Simulation summary

At the PW91 level, anti-NiAs-type NbN shows a DOS near E$_{F}$ (about ±0.4 eV) of 0.216 states/eV per atom.